Calculated properties

NbRu(101) (P4/mmm)/BeSiN2(010) (Pna21) stack | r2SCAN+rVV10 (remark: this method failed a lab check: work of separation) | W_sep 2.85 J/m^2
Fm-3m LaMg3(110) on F-43m AlP(110) | r2SCAN+rVV10 (remark: this method failed a lab check: work of separation) | W_sep 1.73 J/m^2
Fm-3m Pd(100) on R3c LiNbO3(11-20) | r2SCAN+rVV10 (remark: this method failed a lab check: work of separation) | W_sep 1.23 J/m^2
Ca(100) (Fm-3m)/LaCuOS(102) (P4/nmm) stack | r2SCAN+rVV10 (remark: this method failed a lab check: work of separation) | W_sep 1.23 J/m^2
Fm-3m TiN(100) on P-4m2 InGaSb2(001) [zincblende (100)] | r2SCAN+rVV10 (remark: this method failed a lab check: work of separation) | W_sep 0.76 J/m^2
Nb(111) (Im-3m)/Al2O3(0001) (R-3c) stack | r2SCAN+rVV10 (remark: this method failed a lab check: work of separation) | W_sep 3.25 J/m^2
P4/nmm BaZrN2(001) on Pbca PdSe2(001) | r2SCAN+rVV10 | W_sep 0.65 J/m^2 | d_min (film–substrate) 3.31 Å | interface dipole Δ -2.35 eV
AlInP2(100) (P-4m2) [zincblende (110)]/RuSi(110) (P213) stack | r2SCAN+rVV10 | W_sep 2.07 J/m^2 | d_min (film–substrate) 2.15 Å | interface dipole Δ -0.62 eV
In4Te3(100) (Pnnm)/MgF2(100) (P42/mnm) stack | r2SCAN+rVV10 | W_sep 0.43 J/m^2 | d_min (film–substrate) 2.39 Å | interface dipole Δ -0.10 eV
ZnAl2Se4(001) (I-4)/Bi2In4S9(100) (P21/m) stack | r2SCAN+rVV10 | W_sep 0.37 J/m^2 | d_min (film–substrate) 2.20 Å | interface dipole Δ 0.93 eV
CoB(001) (Pnma)/LaYO3(110) (Pnma) stack | r2SCAN+rVV10 (remark: this method failed a lab check: work of separation) | W_sep 1.88 J/m^2
Hf3AlN(001) (Cmcm)/NdOCl(001) (P4/nmm) stack | r2SCAN+rVV10 (remark: this method failed a lab check: work of separation) | W_sep 0.63 J/m^2